Calculated properties

[ωB97M-V/SMD//B3LYP-D4] H3PO4-induced splitting of InCl2(H2O)-NH2 (InN model cluster) at its In–N bond under aqueous conditions, 3 further explicit waters, etchant at 1 mol/L, a path on which the metal first binds the new group (remark: this method missed its lab check; the metal has fewer neighbors than in many solids, so may react far more easily than its film; the metal may hold too few waters; ωB97M-V's barriers on metals are below measured ones): in vacuo electronic energy contribution to the free energy of activation at 25 °C = 61.0 kJ/mol, continuum solvation contribution to the Gibbs energy of activation at 25 °C = 10.3 kJ/mol, ΔZPE term of the free-energy barrier ΔG‡ at 25 °C = -4.2 kJ/mol, thermal enthalpy contribution to the Gibbs free energy of activation at 25 °C = -1.7 kJ/mol, ΔG‡ − ΔH‡ at 25 °C (entropic term, −TΔS‡) = 2.8 kJ/mol
[ωB97M-V//PBE0-D3(BJ)] gas-phase reaction Cr(CO)5(N2) → Cr(CO)4(N2) + CO (remark: this method missed its lab check): BDE_298 = 152.2 kJ/mol, Δ_rG (298 K, 1 bar) = 102 kJ/mol, Δ_rG (500 K, 1 bar) = 67 kJ/mol, Δ_rG (700 K, 1 bar) = 32 kJ/mol
[rev-vdW-DF2 on r²SCAN+rVV10 geometries] one molecule of CO on a freestanding graphene monolayer missing two fused six-membered rings (10 atoms), with one hydrogen atom on each of the 8 pore-edge atoms (remark: r2SCAN+rVV10 missed its lab check on the few such cases measured; partly strain, at r2SCAN+rVV10's lattice constant): E_TS − E_sheet − E_gas for permeation = 0.173 eV, penetration barrier relative to the physisorption minimum = 0.30 eV
[PBEsol + Boltzmann transport with a constant mean free path] Lu5Ni2In4 (Pbam), r2SCAN structure, axes c < a < b (remark: the same calculation in r2SCAN missed its lab check; so anisotropic that a polycrystal's value can lie far from the mean): low-field Hall coefficient R_0 for H ∥ a at T = 295 K = -4.79 ×10⁻¹⁰ m³/C, low-field Hall coefficient R_0 for H ∥ b at T = 295 K = 0.923 ×10⁻¹⁰ m³/C, normal Hall coefficient at 295 K in a weak magnetic field parallel to c (negative for n-type conduction) = -2.48 ×10⁻¹⁰ m³/C, ordinary Hall coefficient R_0 in the weak-field limit at 295 K, averaged over directions (negative for electron-like carriers) = -2.12 ×10⁻¹⁰ m³/C